Calculations on PaCo₂Sn in Fm3̄m, no. 225 with DFT-r2SCAN yield a K0 of 143 GPa.

Calculations on CsNbWO₅F₂ in Pmm2, no. 25 with r2SCAN+rVV10 yield a ΔHf of -2.83 eV atom⁻¹.

With DFT-r2SCAN, we obtain for Zn₂Al₂S₅ in I4̄m2, no. 119 a mass density of 2.98 g cm⁻³, an E_compound − E_competing phases of 103 meV/atom and a cohesive energy of 3.81 eV atom⁻¹.

Calculations on Bi₂₄Cu₇FeO₄₈ in C2, no. 5 with r2SCAN+U yield a ΔHf of -1.17 eV atom⁻¹.

Calculations on RbY₃In₂Se₆ in P1̄, no. 2 with r2SCAN+rVV10 yield a computed minimum direct energy gap of 1.81 eV.

With HSE06 with spin-orbit coupling where it matters, we obtain for ZnBeGe₂N₄ in Pmn2₁, no. 31 an average electron effective mass of 0.28 m_0.

With DFT-r2SCAN, we obtain for CaSn2P2 in R-3m a shear elastic modulus of 36 GPa and a Young's modulus of 86 GPa.

Calculations on SiTe₄O₄F₂₀ in I4̄, no. 82 (scheme: MBD, parts: molecules) with HSE06 without dispersion (on r2SCAN+rVV10's structures) yield an E_latt (HSE06, no vdW correction) of -38.2 kJ mol⁻¹.

With DFT-r2SCAN, we obtain for a MgSnP₂(010) slab in Pna2₁, no. 33 an ionization energy of 5.66 eV.

With DFT-r2SCAN, we obtain for a Sc₇Ti₂₂TaW₃N₃₃(001) slab in P1, no. 1 a γ_surf of 2.05 J/m2.

Calculations on a δ-Ni₂Al₃(011̄1) slab (spin-paired calculation) with DFT-r2SCAN yield a γ_surf of 1.84 J/m2.

With r2SCAN+rVV10, we obtain for a Li₂RhBi(210) slab in F4̄3m, no. 216 a γ_surf of 1.02 J/m2.